Simulation summary

intermetallic RuPtRh$_2$Ni$_2$ in C2/m, no. 12 was studied in SevenNet-0 (machine-learned potential), where its bulk modulus B$_0$ equals 257 GPa.
Within SevenNet-l3i5 (machine-learned potential), scandium indium aluminum oxide (ScIn$_2$AlO$_6$) in R3, no. 146 is found to have a bulk modulus B$_0$ of 165 GPa.
Within PET-MAD-S 1.6 (machine-learned potential), ordered Ta$_{0.25}$Nb$_{0.75}$N in Imm2, no. 44 is found to have a bulk modulus B$_0$ of 274 GPa.
Within PET-MAD-S 1.6 (machine-learned potential), YScAl4N6 in Pm is found to have a bulk modulus B$_0$ of 140 GPa.
Within PET-MAD-S 1.6 (machine-learned potential), gold aluminum gallium telluride (Au$_3$Al$_2$GaTe$_6$) in Cm, no. 8 is found to have a bulk modulus B$_0$ of 49 GPa.
Within MACE-MPA-0 (machine-learned potential), nickel gallium arsenide (Ni$_2$GaAs) in Pmc2$_1$, no. 26 is found to have a bulk modulus B$_0$ of 109 GPa.
Within PBE, intermetallic Li$_4$MgBi$_3$ in I4/mmm, no. 139 is found to have a bulk modulus B$_0$ of 31 GPa.
Zn5S2Se2Te in R3m was studied in Stillinger-Weber (force field), where its bulk modulus B$_0$ equals 90 GPa.
Within SevenNet-0 (machine-learned potential), CdMg3ZnO5 in Cm is found to have a bulk modulus B$_0$ of 111 GPa.
CoNiGeSi in Pmn21 was studied in PET-OMat-S (machine-learned potential), where its bulk modulus B$_0$ equals 161 GPa.
intermetallic Ru$_3$Rh in Pm$\bar{3}$m, no. 221 was studied in PBEsol+D3(BJ)-ATM, where its bulk modulus B$_0$ equals 350 GPa.
Within PBEsol, hawleyite (CdS) is found to have a bulk modulus B$_0$ of 61 GPa. Experiment gives CdS (hexagonal, P63mc) a bulk modulus of 59 GPa (293 K, polycrystal average from single-crystal data).
Within r2SCAN, Ag is found to have a bulk modulus B$_0$ of 104 GPa. Measurements on Ag (Fm-3m) find a bulk modulus of 104 GPa (fcc, 293 K, adiabatic).
ordered In$_{0.5}$Ga$_{0.5}$Se$_{0.75}$Te$_{0.25}$ in Pm, no. 6 was studied in PET-MAD-S 1.6+D3(BJ) (machine-learned potential), where its bulk modulus B$_0$ equals 27 GPa.
Within PET-OMAD-S+D3(BJ) (machine-learned potential), ordered Mg$_{0.5}$Hg$_{0.5}$I$_2$ in P2$_1$/m, no. 11 is found to have a bulk modulus B$_0$ of 18 GPa.
zirconium tantalum carbide (Zr$_3$Ta$_4$C$_7$) in C2/m, no. 12 was studied in PET-OMat-S (machine-learned potential), where its bulk modulus B$_0$ equals 267 GPa.